- (110)-oriented silicon in which every top surface atom carries one H atom, etch step (*Si)(*SiH)SiCl2 + Cl2(g) → (*SiH)SiCl3 + *SiCl (Cl2 breaking the Si-Si back bond; once the site has reacted with 1 HCl), computational cell spanning 1.25 nm² in the surface plane: r2SCAN+rVV10 (remark: this method missed its lab check on barriers; a lower path may exist) barrier height ΔE‡ above the adsorbed pre-reaction complex 1.25 eV, saddle-point energy relative to the separated-reactant asymptote 1.01 eV, Ea,rev 5.36 eV, overall energy barrier (largest rise from any state to a later one) 1.25 eV
- CH3Cl adsorbed on Cu(111): rev-vdW-DF2 (remark: this method missed its lab check on binding energies) free energy of adsorption with harmonic vibrational contributions at 200 °C and 10 Pa 0.72 eV, free energy of adsorption with harmonic vibrational contributions at 300 °C and 10 Pa 0.92 eV, free energy of adsorption with harmonic vibrational contributions at 400 °C and 10 Pa 1.12 eV
- the gas-phase dissociative ionization e⁻ + TiClI → TiCl⁺ + I + 2 e⁻: CCSD(T)//ωB97X-D3(BJ) (remark: not checked against measurements) Eth (thermochemical, 0 K) 10.69 eV
- dissociation of adsorbed CCH2CHC into adsorbed CCHCHC and H on Ru(0001): rev-vdW-DF2 breaking C-H bond distance at the TS 1.50 Å, imaginary frequency of the transition state (magnitude, rigid slab) 788 cm^-1, total net Bader charge of the adsorbed species in the TS geometry -0.99 e, ZPE(TS) − ZPE(reactant state) -0.14 eV